With transition-state theory on ωB97M-V//r2SCAN+rVV10, we obtain for the reaction Ru(tmm)(CO)3 → Ru(tmm)(CO)2* + CO (Ru(tmm)(CO)3 = tricarbonyl(trimethylenemethane)ruthenium) on aminated monoclinic HfO2(001), with 3.8 bridging NH2 and 3.8 bridging OH per nm² (1.06 nm² cell, gas at 10 Pa) (remark: r2SCAN+rVV10 missed its lab check on sticking probabilities; a lower path may exist; a lower, reacted state exists; the slab has a lower form) a log10 of the net rate per site in s⁻¹, ignoring competing reactions (150 °C) of -9.6, a log10 of the net rate per site in s⁻¹, ignoring competing reactions (250 °C) of -7.7, a log10 of the net rate per site in s⁻¹, ignoring competing reactions (350 °C) of -6.4 and a log10 of the net rate per site in s⁻¹, ignoring competing reactions (450 °C) of -5.5.

Calculations on the reaction Ru(dmpd)* + H2 → RuH(dmpd)* + H* (with that H on an atom that held the fragment) on methylated amorphous SiO2 (a model of SiOCH), with 2.8 Si-CH3 and 1.4 OH per nm², carrying the product of O-H* + Ru(dmpd)2 → O-Ru(dmpd)* + Hdmpd (supercell area 1.45 nm², p_gas = 10 Pa) with transition-state theory on ωB97M-V//r2SCAN+rVV10 (remark: not checked against measurements; one patch of a glass that a learned potential made; the precursor's own reaction is doubtful; the product can fall back, so it assumes a further step that takes 1 s; the slab may have a lower form) yield a log10 of the net rate per site in s⁻¹, ignoring competing reactions (150 °C) of -14.9, a log10 of the net rate per site in s⁻¹, ignoring competing reactions (250 °C) of -14.0, a log10 of the net rate per site in s⁻¹, ignoring competing reactions (350 °C) of -13.4 and a log10 of the net rate per site in s⁻¹, ignoring competing reactions (450 °C) of -13.0.

With transition-state theory on r2SCAN+rVV10, we obtain for the reaction Ru(tmm)(CO)3 → Ru(tmm)(CO)2* + CO* (Ru(tmm)(CO)3 = tricarbonyl(trimethylenemethane)ruthenium) at a full inhibitor layer of CF3C2H4SH (bound by CF3C2H4SH → C3H4SF3* + ½ H2; 5.7 per nm²) on pristine Ru(0001) (supercell area 1.57 nm², p_gas = 10 Pa) (remark: not checked against measurements; from a constrained structure, not a true saddle; the final products' energy is unknown; the inhibitors move aside, over an unknown barrier; with estimated vibrations) a log10 of the net rate per site in s⁻¹, ignoring competing reactions (150 °C) of -65.3, a log10 of the net rate per site in s⁻¹, ignoring competing reactions (250 °C) of -53.1 and a log10 of the net rate per site in s⁻¹, ignoring competing reactions (350 °C) of -44.7.

With transition-state theory on r2SCAN+rVV10, we obtain for the reaction O-H* + Ru(C6H6)(chd) → O-Ru(C6H6)(chd·H)* (Ru(C6H6)(chd) = (benzene)(1,3-cyclohexadiene)ruthenium) on TiN(111), with a full layer of O in the places of the next N, and H on one O in three (0.93 nm² cell, gas at 10 Pa) (remark: this method missed its lab check on sticking probabilities; a lower path may exist; the product can fall back, so it assumes a further step that takes 1 s; the saddle may be that of another motion) a log10 of the net rate per site in s⁻¹, ignoring competing reactions (150 °C) of -9.3, a log10 of the net rate per site in s⁻¹, ignoring competing reactions (250 °C) of -10.2, a log10 of the net rate per site in s⁻¹, ignoring competing reactions (350 °C) of -10.9 and a log10 of the net rate per site in s⁻¹, ignoring competing reactions (450 °C) of -11.4.

Calculations on the reaction Mo(MeCp)(CO)2(NO) → O* + C8H7MoNO2* (Mo(MeCp)(CO)2(NO) = dicarbonyl(methylcyclopentadienyl)(nitrosyl)molybdenum) at a full inhibitor layer of aniline (bound by aniline → C6H6N* + ½ H2; 2.7 per nm²) on pristine W(110) (supercell area 1.48 nm², p_gas = 10 Pa) with transition-state theory on optB88-vdW//r2SCAN+rVV10 (remark: not checked against measurements; a product has no bond to the surface, and might desorb; from a constrained structure, not a true saddle; the top is only an upper limit; the top may be a constrained point on the way into the layer; with estimated vibrations) yield a log10 of the net rate per site in s⁻¹, ignoring competing reactions (150 °C) of 4.2.

With transition-state theory on rev-vdW-DF2//r2SCAN+rVV10, we obtain for the reaction TiBr4 → TiBr3* + Br* at a full inhibitor layer of aniline (bound by aniline → C6H6N* + ½ H2; 5.4 per nm²) on pristine Cu(111) (supercell area 1.48 nm², p_gas = 10 Pa) (remark: not checked against measurements; a surface atom is drawn up, over an unknown barrier; from a constrained structure, not a true saddle; includes a rearrangement of the surface; the inhibitors move aside, over an unknown barrier; the product can fall back, so it assumes a further step that takes 1 s; the top may be a constrained point on the way into the layer; the top of the way in, as none of the reaction's own was located; with estimated vibrations) a log10 of the net rate per site in s⁻¹, ignoring competing reactions (250 °C) of -26.3, a log10 of the net rate per site in s⁻¹, ignoring competing reactions (400 °C) of -20.4 and a log10 of the net rate per site in s⁻¹, ignoring competing reactions (550 °C) of -16.7.

Calculations on the reaction RuH(PhEt)* + H2 → RuH(H2)* + PhEt on Si(100)-(2×1), with one H on each dimer atom, carrying the product of Ru(PhEt)(Et-chd) → Ru(PhEt)* + Et-chd (supercell area 1.18 nm², p_gas = 10 Pa) with transition-state theory on r2SCAN+rVV10 (remark: not checked against measurements; a lower path may exist; the adsorbed product is no minimum; the precursor's own reaction is doubtful; the products lie above the transition state) yield a log10 of the net rate per site in s⁻¹, ignoring competing reactions (150 °C) of -12.5, a log10 of the net rate per site in s⁻¹, ignoring competing reactions (250 °C) of -8.6, a log10 of the net rate per site in s⁻¹, ignoring competing reactions (350 °C) of -6.1 and a log10 of the net rate per site in s⁻¹, ignoring competing reactions (450 °C) of -4.4.